tetragonal samarium chromate(V) in I4_122 was studied in r²SCAN+U, where its average volume of samarium atoms by Bader partitioning equals 14.7 Å³, its average volume of chromium atoms by Bader partitioning equals 7.7 Å³ and its average volume of oxygen atoms by Bader partitioning equals 15.2 Å³.